Simulation summary

## step in which adsorbed CH2CH and adsorbed O react to give adsorbed C2H2 and adsorbed OH on Ru(10-15)
rev-vdW-DF2 results
C-H bond length in the transition state (breaking bond): 1.46 Å
H-O separation at the saddle point for the nascent bond: 1.22 Å
ν_imag of the transition state (magnitude, slab frozen): 1358 cm-1
net Bader charge of the adsorbate at the transition state: -1.20 e
ZPE(TS) − ZPE(reactant state): -0.07 eV